{"compound": "tetragonal VNa₂KO₄", "space_group": "I4̄2m", "system": "(100) slab, 11.5 Å slab", "method": "DFT-r2SCAN", "ionization potential [eV]": 6.47}
{"compound": "cubic Sn₃La₄", "space_group": "I4̄3d", "system": "neutral V_Sn, 28-site supercell", "method": "DFT-r2SCAN", "average DOS within approximately ±0.4 eV of the Fermi level [states/eV per atom]": 0.795}
{"compound": "rhombohedral Co₂IrSc₄", "space_group": "R3̄m", "method": "PET-OMat-S (machine-learned potential)", "Voigt–Reuss–Hill shear modulus [GPa]": 36.95, "Hill Young's modulus EH [GPa]": 98.63, "elastic tensor component C11 [GPa]": 151.9, "elastic tensor component C12 [GPa]": 75.46, "elastic tensor component C13 [GPa]": 78.90, "elastic tensor component C33 [GPa]": 127.3}
{"compound": "rhombohedral Cu₃Ni₃Ti₂", "space_group": "R32", "method": "EAM (force field)", "elastic tensor component C44 [GPa]": 42.13, "Poisson's ratio from the Hill-averaged bulk and shear moduli": 0.416, "polycrystalline longitudinal sound velocity [km s⁻¹]": 4.250, "shear sound speed (polycrystalline) [km s⁻¹]": 1.610, "elastic-constant Debye temperature TD [K]": 230.2}
{"compound": "monoclinic NiFeHf₆", "space_group": "C2/m", "system": "neutral Hᵢ, 32-site supercell", "method": "DFT-PBEsol", "average DOS within approximately ±0.4 eV of the Fermi level [states/eV per atom]": 0.982}
{"compound": "trigonal SnFe₅", "space_group": "P3̄m1", "system": "(101̄0) slab, 3.5 Å slab", "method": "DFT (LDA)", "remark": "doubtful: it includes the strain energy of another functional's geometry", "E_surf [J/m2]": 3.08}
{"compound": "Ti2MoAl5", "space_group": "P4/mmm", "system": "neutral Mo-on-Ti antisite (site 2 of 2), 32-atom cell, from the pure elements", "method": "PET-OMat-S (machine-learned potential)", "defect formation energy [eV]": 0.54}
{"compound": "double perovskite NbGdSr₂O₆", "system": "Y_Sr, 25% Y doping", "method": "PBEsol+U", "remark": "doubtful", "net magnetic moment of the simulation cell (spin only) [μ_B]": 15}
{"compound": "orthorhombic Al₂Au₇Mg", "space_group": "Fmmm", "method": "DFT-PBEsol", "average DOS within approximately ±0.4 eV of the Fermi level [states/eV per atom]": 0.294}
{"compound": "monoclinic CoCa₂TeO₆", "space_group": "P2₁/c", "system": "(010) slab, 5.6 Å slab", "method": "r2SCAN+rVV10", "net spin moment [μ_B/atom]": 0.30}
{"compound": "orthorhombic Zn₂Ni₃Y", "space_group": "Cmmm", "system": "Hf_Y, substituted fraction x = 1/6", "method": "DFT-r2SCAN", "ΔE_sub [eV]": 0.55}
{"compound": "Mo₂WSe₄Te₂", "system": "freestanding sheet", "method": "DFT-PBEsol", "remark": "doubtful", "ionization potential [eV]": 5.40}
{"compound": "β-Nb2C", "space_group": "P-31m", "system": "(11-20) surface, 5.4 Å film", "method": "DFT-HSE06", "work function φ [eV]": 3.22}
{"compound": "trigonal PtSSe", "space_group": "P3̄m1", "system": "freestanding sheet, 2 ML", "method": "DFT-r2SCAN", "remark": "doubtful", "ionization potential [eV]": 6.23}
{"compound": "tetragonal CdCu₂O₄", "space_group": "I4₁/a", "system": "Hg_Cd, substituted fraction x = 1/4", "method": "r2SCAN+SOC", "ΔE_sub [eV]": 2.18}
{"compound": "orthorhombic Al₂Ga₃P₃Sb₂", "space_group": "Imm2", "system": "(100) slab, 4.0 Å slab", "method": "DFT-r2SCAN", "E_surf [J/m2]": 0.59}